Calculated properties

compound; symmetry; case; theory; calculated smallest direct gap [eV]
MgCdSeTe; P3m1; -; GW (G0W0@r²SCAN); 2.208
C30H10F6N2O4S2; P21/c; at 2 GPa; r²SCAN+D3(BJ); 0.733